Computed values

Crystal	System	Theory	Remark	Result
hydroxylated α-cristobalite SiO2(101) with 4.9 single silanols per nm²	reaction O-SiMe3* + H → O-SiMe2(CH2)* + H2 (hydrogen abstraction by a radical; following O-H* + SiMe3(NMe2) → O-SiMe3* + HNMe2; the grafted Si is bonded to one O of the surface), 1.63 nm² supercell	transition-state theory on ωB97M-V//r2SCAN+rVV10 with a CCSD(T) cluster correction	not checked against measurements	log10 of the rate in s⁻¹ per unoccupied site for gas-phase reactant at 1 Torr crossing the barrier at 100 °C -0.4; log10 of the rate in s⁻¹ per unoccupied site for gas-phase reactant at 1 Torr crossing the barrier at 200 °C 0.8; log10 of the rate in s⁻¹ per unoccupied site for gas-phase reactant at 1 Torr crossing the barrier at 300 °C 1.6; log10 of the rate in s⁻¹ per unoccupied site for gas-phase reactant at 1 Torr crossing the barrier at 400 °C 2.1
gaseous Mo2(O2CCF3)4	from the crystal with space group P-1, 1 formula unit per primitive cell	r2SCAN on an unrelaxed geometry taken from a crystal	-	energy of the S = 1 state relative to the S = 0 state 118 kJ/mol; energy of the S = 2 state relative to the S = 0 state 420 kJ/mol; energy of the S = 3 state relative to the S = 0 state 699 kJ/mol
bare Ru(0001)	reaction C4H9S* + NH3 → BuSH + NH2* at a full inhibitor layer of butanethiol (bound by BuSH → C4H9S* + ½ H2; 5.7 per nm²), 1.57 nm² cell, gas at 10 Pa	transition-state theory on optB88-vdW//r2SCAN+rVV10	r2SCAN+rVV10 missed its lab check on layers' densities and losses; a higher saddle may lie on the way; includes a rearrangement of the surface; the loss may only thin the layer	log10 of the site-normalized net reaction rate in s⁻¹ at 150 °C, with competing channels neglected -14.4; log10 of the site-normalized net reaction rate in s⁻¹ at 250 °C, with competing channels neglected -11.2; log10 of the site-normalized net reaction rate in s⁻¹ at 350 °C, with competing channels neglected -9.2; log10 of the site-normalized net reaction rate in s⁻¹ at 450 °C, with competing channels neglected -7.8
bare Cu(111)	reaction RuO4 → RuO3* + O* at a full inhibitor layer of butylphosphonic acid (bound by BuPO3H2 → PC4H10O3* + ½ H2; 5.4 per nm²), 1.48 nm² cell, gas at 10 Pa	transition-state theory on optB88-vdW//r2SCAN+rVV10	not checked against measurements; a higher saddle may lie on the way; from a constrained structure, not a true saddle; the adsorbed precursor is ionized, so this holds only at about one per cell; the inhibitors move aside, over an unknown barrier; the product can fall back, so it assumes a further step that takes 1 s; with estimated vibrations	log10 of the site-normalized net reaction rate in s⁻¹ at 150 °C, with competing channels neglected -29.8; log10 of the site-normalized net reaction rate in s⁻¹ at 250 °C, with competing channels neglected -26.5; log10 of the site-normalized net reaction rate in s⁻¹ at 350 °C, with competing channels neglected -24.2
bare GaAs(110) surface	reaction Mg(C5H5)2(g) → MgC5H5* + C5H5* (dissociative adsorption; MgC5H5 goes to the Ga atom and C5H5 to the As atom) at two top atoms that surface each other across a trough (bare Ga and bare As), 1.35 nm² supercell	HSE06-D3(BJ)//r2SCAN+rVV10	r2SCAN+rVV10 missed its lab check on barriers; a lower path may exist	energy barrier measured from an intermediate 2.54 eV; ETS − E(separated reactants) 1.23 eV; reverse barrier 0.70 eV; energetic span of the reaction path (largest rise from any state to a later one) 2.54 eV
amorphous InGaZnO4 (cooled at 3 K/ps)	Zn atom (neighbours O at 2.01, 2.02, 2.36 and 2.50 Å; H at 1.53 Å; nearest metal Ga at 2.80 Å; 1.53 Å from the defect) at an O vacancy holding two H (charge 0; as two H on metals; the missing O was bonded to 2 In and 1 Ga; nearest metals Ga at 1.9 Å, In at 2.0 Å, In at 2.5 Å, Zn at 3.1 Å and Ga at 3.4 Å)	LAK ΔSCF on r2SCAN geometries	not checked against measurements; a learned potential made the glass	Zn 2p core-level binding energy shift relative to the Zn average in the defect-free film -0.07 eV
decomposition of adsorbed MoO(OH)Cl2 to adsorbed MoOCl2 and adsorbed OH on the Mo(110) surface	-	r2SCAN+rVV10//rev-vdW-DF2	the same calculation in rev-vdW-DF2 missed its lab check; the saddle has no imaginary mode on a rigid slab; further bonds break past the saddle	activation energy (Ea) relative to the adsorbed reactant state 0.59 eV
interstitial molecular O2 in amorphous In-Ga-Zn-O with In:Ga:Zn of 1:3:2	void-adjacent site where it sits as triplet O2 in charge state 0, neither O bonded to a metal	HSE	a learned potential made the glass; not checked against measurements, and a related check on crystals missed; one site in one model	Ec − ε(0/2-) 0.98 eV; Ec − ε(0/-) 1.08 eV; Ec − ε(-/2-) 0.88 eV
gaseous IrCl(OH)⁺	singlet, cation of: chloro(hydroxo)iridium	r2SCAN-D4//ωB97X-D3(BJ)	a ground state's spin is unsure	triplet energy relative to the singlet (without ZPE) 0.13 eV; Eel(S = 2) − Eel(S = 0) 0.08 eV
an isolated pair of neutral N and K atoms	lowest electronic state found, spin-unrestricted	scalar-relativistic r2SCAN	-	expectation value of the total spin-squared operator S² at r = 0.8 Å 0.00; expectation value of the total spin-squared operator S² at r = 0.9 Å 0.00; expectation value of the total spin-squared operator S² at r = 1 Å 0.00; expectation value of the total spin-squared operator S² at r = 1.1 Å 0.00; expectation value of the total spin-squared operator S² at r = 1.2 Å 0.00; expectation value of the total spin-squared operator S² at r = 1.3 Å 0.00
SiH2N(CH3)2 surface species on a NiSi2(111) slab with silicon termination	-	optB88-vdW//rev-vdW-DF2	the same calculation in rev-vdW-DF2 missed its lab check	E_f (vs. CH4(g), NH3(g), SiH4(g), H2(g)) 0.48 eV
O substituting for S in freestanding pentagonal-structured monolayer PdS2	-	rev-vdW-DF2	not checked against measurements	ΔHf of the neutral defect from O2 gas and α-S -0.30 eV